DFT results

Compound & Symmetry & System & Theory & Remark & Result \\
\hline
RhGe4 & P3121 & (10-10) surface, 14.3 Å film & DFT (PBEsol) & - & work function 4.51 eV \\
ordered Sn₀.₂₅Ge₀.₂₅Si₀.₅O₂ & P2/m, no. 10 & Ga at the Sn position (Ga_Sn), 1 of 4 replaced & DFT (LDA) & doubtful: it includes the strain energy of another functional's geometry & substitution energy -0.31 eV \\
SmRu₂P₂ & I4/mmm, no. 139 & S at the P position (S_P), S doping level: 25% & DFT (PBEsol) & - & density of states within about 0.4 eV of the Fermi level 1.784 states/eV per atom; spin polarisation near the Fermi level 77.72 %; net spin moment of the cell 11.67 μB; largest spin moment on one atom 5.633 μB \\
ordered Ta₀.₅Nb₀.₅W₃ & Imm2, no. 44 & (010) facet, slab thickness = 4.5 Å & hybrid DFT (HSE06) & doubtful: it includes the strain energy of another functional's geometry & surface energy 3.42 J/m² \\
LaPdSn & P-62m & (10-10) surface, 6.6 Å film & PBEsol+DMFT & - & largest lasting moment of a d shell in the paramagnet 0.015 μB; largest instantaneous moment of a d shell 0.764 μB; mass enhancement of the quasiparticles 1.004 \\
Au₈Ag₃ & C2/m, no. 12 & (100) facet, slab thickness = 4.4 Å & hybrid DFT (HSE06) & - & calculated band gap 0.00 eV \\
InBi4Te7 & P-3m1 & - & HSE06+D3(BJ) & - & density of states within about 0.4 eV of the Fermi level 0.187 states/eV per atom; shear modulus (Hill average) 20.94 GPa; Young's modulus (Hill average) 54.41 GPa; elastic constant C11 74.05 GPa; elastic constant C12 32.00 GPa; elastic constant C13 33.51 GPa \\
VPd₂Cu & - & (110) surface slab, thickness ~8 Å, Ni replacing the outermost Cu atoms & DFT (r2SCAN) & doubtful & density of states within about 0.2 eV of the Fermi level 0.804 states/eV per atom; spin polarisation near the Fermi level -4.45 %; largest spin moment on one atom 2.204 μB \\